Simulation summary

[PBE] orthorhombic BaSnHf2O6 in Amm2, #38, +1.5% axial strain along [100] at fixed cross-section: uniaxial tensile stress (negative in compression) = 3.936 GPa
[PBEsol] cubic tungsten dioxide (WO2) in Pa-3, #205: mass density = 11.80 g cm⁻³, ⟨dNN⟩ = 2.026 Å, unit-cell edge length a = 4.953 Å, average of the 6 shortest interatomic distances from the W site = 2.026 Å; vs expt.: WO2 (monoclinic, P21/c): density = 10.82 g/cm³ (X-ray density)
[PBEsol] tetragonal strontium magnesium tungstate, (001) plane strained biaxially by -1%: strain-induced change in total energy = 1.951 meV/atom, mean in-plane normal stress in the tension-positive convention = -2.551 GPa
[PBEsol] SnHfSiO6 in P2 (remark: doubtful): orientationally averaged effective hole mass (harmonic average) = 3.663 m₀